DFT results

1. Mo, at 6 GPa: PBEsol near-Fermi-level density of states (DOS, window half-width ≈ 0.2 eV) 0.608 states/eV per atom, average Fermi velocity 8.220 10⁵ m/s, m.p. 2973 K; vs measured: Mo (Im-3m) at ambient pressure: melting point 2620 °C (polycrystal, arc melted)
2. Y2PtZn in P4/mmm: PBE near-Fermi-level density of states (DOS, window half-width ≈ 0.2 eV) 0.596 states/eV per atom, average Fermi velocity 4.560 10⁵ m/s, Hill-averaged shear modulus GH 36.47 GPa, modulus of elasticity (Hill average) 94.72 GPa, elastic constant C11 130.0 GPa, elastic constant C12 62.74 GPa
3. Cu6SnSb in Pmm2, +1.5% uniaxial strain along [001]: BLYP (remark: doubtful: it relaxed to a cell whose proportions differ from the given one's by over 8%) near-Fermi-level density of states (DOS, window half-width ≈ 0.2 eV) 0.301 states/eV per atom, E_strained − E_unstrained 0.395 meV atom⁻¹, σ (uniaxial, tension positive) 0.362 GPa
4. VTaC2 in R-3m: r2SCAN near-Fermi-level density of states (DOS, window half-width ≈ 0.2 eV) 0.464 states/eV per atom
5. W3Re in Immm, +4.5% uniaxial strain along [001], other dimensions held: LDA near-Fermi-level density of states (DOS, window half-width ≈ 0.2 eV) 0.674 states/eV per atom, average Fermi velocity 5.926 10⁵ m/s
6. HfWO4 in I-4m2: PBEsol near-Fermi-level density of states (DOS, window half-width ≈ 0.2 eV) 0.433 states/eV per atom
7. RuRhCo2 in P3m1, -0.75% biaxial strain in the (0001) plane: LDA near-Fermi-level density of states (DOS, window half-width ≈ 0.2 eV) 1.074 states/eV per atom, average Fermi velocity 3.661 10⁵ m/s, spin polarization P close to the Fermi level 1.34 %, maximum local spin moment 1.464 μ_B, E_strained − E_unstrained 2.769 meV atom⁻¹, direction-averaged in-plane stress σip (positive for tension) -5.372 GPa
8. Cd4CBr4 in I4/mmm: PBE near-Fermi-level density of states (DOS, window half-width ≈ 0.2 eV) 0.018 states/eV per atom
9. WMo2 in C2/m, +5.4% shear strain between [010] and [001]: PBEsol near-Fermi-level density of states (DOS, window half-width ≈ 0.2 eV) 0.563 states/eV per atom, E_strained − E_unstrained 21.41 meV atom⁻¹, shear stress τ 8.024 GPa
10. AuBiSeTe in P3m1, at 2 GPa: WC near-Fermi-level density of states (DOS, window half-width ≈ 0.2 eV) 0.356 states/eV per atom, average Fermi velocity 3.138 10⁵ m/s
11. Hf4ZrC2N3 in Imm2, -0.5% biaxial strain in the (001) plane: PBE near-Fermi-level density of states (DOS, window half-width ≈ 0.2 eV) 0.268 states/eV per atom, E_strained − E_unstrained 1.181 meV atom⁻¹, direction-averaged in-plane stress σip (positive for tension) -2.821 GPa
12. NiPd in Pm-3m, at 1.5 GPa: PBE (remark: doubtful) near-Fermi-level density of states (DOS, window half-width ≈ 0.2 eV) 1.418 states/eV per atom
13. CrN in P-6m2, +2.4% biaxial strain in the (11-20) plane, other dimensions held: AM05 near-Fermi-level density of states (DOS, window half-width ≈ 0.2 eV) 0.685 states/eV per atom, average Fermi velocity 3.343 10⁵ m/s, E_strained − E_unstrained 27.94 meV atom⁻¹, direction-averaged in-plane stress σip (positive for tension) 22.89 GPa
14. CSi5 in P3m1: rSCAN near-Fermi-level density of states (DOS, window half-width ≈ 0.2 eV) 0.065 states/eV per atom
15. Pd: PBE near-Fermi-level density of states (DOS, window half-width ≈ 0.2 eV) 2.234 states/eV per atom, average Fermi velocity 2.739 10⁵ m/s, Hill-averaged shear modulus GH 45.42 GPa, modulus of elasticity (Hill average) 125.0 GPa, elastic constant C11 201.1 GPa, elastic constant C12 151.0 GPa; vs measured: shear modulus 43 GPa (polycrystal), Young's modulus 112 GPa, C11 227.1 GPa (cubic, single crystal), C12 176.04 GPa (fcc, single crystal, 300 K, adiabatic)
16. MoVS3Te in P3m1, -1.2% biaxial strain in the (0001) plane: PBE+D3(BJ) (remark: doubtful: the average over energy may be far from the value at the Fermi level itself, and can even change the other way) near-Fermi-level density of states (DOS, window half-width ≈ 0.2 eV) 0.464 states/eV per atom, spin polarization P close to the Fermi level -38.69 %
17. Hf4NbN5 in I4/mmm, -2.4% biaxial strain in the (100) plane: PBE (remark: doubtful) near-Fermi-level density of states (DOS, window half-width ≈ 0.2 eV) 0.335 states/eV per atom
18. Co3NiSiPb in P3m1, -1% uniaxial strain along [0001]: PBEsol near-Fermi-level density of states (DOS, window half-width ≈ 0.2 eV) 1.211 states/eV per atom, spin polarization P close to the Fermi level -43.73 %, maximum local spin moment 0.854 μ_B, E_strained − E_unstrained 0.430 meV atom⁻¹, σ (uniaxial, tension positive) -0.673 GPa
19. PbMoS4 in Cmmm: PBEsol near-Fermi-level density of states (DOS, window half-width ≈ 0.2 eV) 0.540 states/eV per atom, spin polarization P close to the Fermi level 11.74 %, maximum local spin moment 0.420 μ_B
20. TaAg3 in Pm-3m, -3% uniaxial strain along [111]: AM05 near-Fermi-level density of states (DOS, window half-width ≈ 0.2 eV) 1.788 states/eV per atom, σ (uniaxial, tension positive) -4.812 GPa
21. beta-LiAl in Fd-3m: WC near-Fermi-level density of states (DOS, window half-width ≈ 0.2 eV) 0.173 states/eV per atom, average Fermi velocity 5.520 10⁵ m/s
22. cubic Laves phase LaNi2, +1% biaxial strain in the (111) plane: LDA near-Fermi-level density of states (DOS, window half-width ≈ 0.2 eV) 0.574 states/eV per atom
23. ZrVSiGe in Pmm2, +1.2% biaxial strain in the (001) plane: rSCAN near-Fermi-level density of states (DOS, window half-width ≈ 0.2 eV) 0.778 states/eV per atom
24. fcc Ti: PBE near-Fermi-level density of states (DOS, window half-width ≈ 0.2 eV) 1.721 states/eV per atom, average Fermi velocity 3.366 10⁵ m/s, Hill-averaged shear modulus GH 33.17 GPa, modulus of elasticity (Hill average) 90.26 GPa, elastic constant C11 129.1 GPa, elastic constant C12 97.51 GPa; vs measured: Ti (phase not stated): shear modulus 44 GPa (listed as C44 of isotropic polycrystal); Ti (α, hcp, P63/mmc): Young's modulus 116 GPa (annealed)